{"compound": "ScGaAl", "space_group": "P-6m2, hexagonal", "system": "Ge_{Ga} defect, 1 out of 12", "method": "r2SCAN+SOC", "average DOS within approximately ±0.4 eV of the Fermi level [states/eV per atom]": 0.339}
{"compound": "Zr2NbPd", "space_group": "P4/mmm", "system": "(110) surface, 9.5 Å film", "method": "DFT (PBEsol)", "work function φ [eV]": 4.05}
{"compound": "cubic perovskite BaNbO3", "space_group": "Pm-3m, cubic", "system": "As_{Nb} defect, 1 out of 7", "method": "OFR2", "remark": "doubtful: it includes the strain energy of another functional's geometry", "substitution energy [eV]": 5.03}
{"compound": "PdAu (100) surface", "space_group": "Pmma, orthorhombic", "system": "7.0 Å thick layer", "method": "HSE06 hybrid DFT", "remark": "doubtful: it includes the strain energy of another functional's geometry", "surface energy γ [J/m²]": 1.07}
{"compound": "Sc2Cu3Ga", "space_group": "R-3m", "system": "Al substituting for Ga, 1 in 4", "method": "N12", "substitution energy [eV]": 0.23}
{"compound": "Ta3AlC2 MAX phase", "system": "Mg_{Al} defect, dopant: Mg, 25%", "method": "HSE06 hybrid DFT", "average DOS within approximately ±0.4 eV of the Fermi level [states/eV per atom]": 0.226}
{"compound": "Zr7C2N5", "space_group": "C2/m, monoclinic", "system": "neutral N_{C} defect, 42-atom host supercell, chemical potentials taken from the elemental phases", "method": "PET-OMat-S (machine-learned potential)", "energy of formation [eV]": -1.84}
{"compound": "Ca2Ag", "system": "(10-10)-oriented film, thickness of about 7 Å, with substitution of the outermost Ca by La", "method": "HSEsol", "calculated bandgap [eV]": 0.00}
{"compound": "MgRh2BiO6", "space_group": "R3, rhombohedral", "method": "optB86b-vdW", "average DOS within approximately ±0.4 eV of the Fermi level [states/eV per atom]": 0.303}
{"compound": "Cs2TcBr6", "space_group": "Fm-3m, cubic", "method": "mBEEF", "calculated bandgap [eV]": 0.00}
{"compound": "MgNi", "space_group": "P63/mmc, hexagonal", "system": "neutral Vac_{Ni} defect, 36-atom supercell", "method": "r2SCAN meta-GGA", "mean radial displacement of the defect's first coordination shell (positive outward) [angstrom]": 0.009, "maximum host-atom displacement [angstrom]": 0.215}
{"compound": "Nb2W3Mo4 (0001) surface", "space_group": "P-3m1, trigonal", "system": "16.6 Å thick layer", "method": "r2SCAN meta-GGA", "⟨dNN⟩ [angstrom]": 2.658, "film thickness (nucleus to nucleus) [angstrom]": 15.13, "minimum atomic pair distance r_min [angstrom]": 2.474}
{"compound": "AgGaP2S6", "space_group": "C2", "method": "N12-SX", "calculated smallest direct gap [eV]": 2.429, "mh* (harmonic average over directions) [m₀]": 0.887}
{"compound": "ZrMoSi (100) surface", "space_group": "Pnma, orthorhombic", "system": "3.5 Å thick layer", "method": "HSE06 hybrid DFT", "calculated bandgap [eV]": 0.00}
{"compound": "TiTaGe", "space_group": "I4/mmm", "system": "(001) surface, 14.1 Å film", "method": "HSE06 hybrid DFT", "average DOS within approximately ±0.2 eV of the Fermi level [states/eV per atom]": 0.372}
{"compound": "TiNb12Al3", "space_group": "Pmmm, orthorhombic", "system": "neutral Vac_{Nb} defect (site 2 of 5), 32-atom host supercell, chemical potentials taken from the elemental phases", "method": "HSE06 hybrid DFT", "remark": "doubtful: it includes the strain energy of another functional's geometry", "energy of formation [eV]": 2.31}